crystal	space group	case	method	remark	result
(100)-oriented GaAl4N2P3 surface	I-4m2	3.6 Å film	HISS	doubtful: it includes the strain energy of another functional's geometry	specific surface energy 0.76 J/m2
TiV2C	Cmcm	-	r²SCAN	-	E_form -0.47 eV/atom
RhSn2	I4/mcm	(101) surface, 6.4 Å film	HSE06	doubtful: it includes the strain energy of another functional's geometry	specific surface energy 0.90 J/m2
Zr2InAl	P4/mmm	-	PET-OMAD-S (machine-learned potential)	-	C44 81.54 GPa; VRH Poisson's ratio 0.273; polycrystalline longitudinal elastic wave velocity vl 5.130 km/s; speed of sound (shear waves, polycrystal) 2.868 km/s; Debye temperature from elastic constants 350.3 K
WNi3	P6_3/mmc	-	MACE-MPA-0 (machine-learned potential)	without LO-TO splitting	highest-frequency Γ mode without LO–TO splitting 230 cm-1
CsRbMgSn	Amm2	phosphorus substituting for tin (site 1 of 2), 1 in 8	HSE06	-	computed largest energy gap near the Fermi level 0.353 eV; computed E_LUMO − E_HOMO 0.000 eV
B2 PdAl	Pm-3m	W substituting for Pd, 1 in 16	PET-MAD-S 1.6 (machine-learned potential)	-	substitution energy E_sub 2.11 eV
InGa3S6	P1	-	GGA-PBEsol	-	V/N 22.2 Å³ per atom
Fe4Si3Ge	Im-3m	-	r²SCAN	-	Debye temperature from elastic constants 576.2 K
YbCo3	R-3m	ruthenium substituting for cobalt (site 2 of 3), 11.1% Ru	r²SCAN	4f moments left out	N(E) within ~0.4 eV of EF 0.765 states/eV per atom; spin polarisation in the vicinity of the Fermi level -62.87 %; total spin moment ms of the cell 13.55 μB; largest single-site spin moment (m_max) 1.952 μB
Hf4TaSe10	P-3m1	chlorine substituting for selenium (site 1 of 5), 1 in 40	r2SCAN+D3(BJ)	-	substitution energy E_sub -0.37 eV
Y2IrNi3	R-3m	neutral Ir vacancy, 24-atom cell	LAK	-	N(E) within ~0.4 eV of EF 0.749 states/eV per atom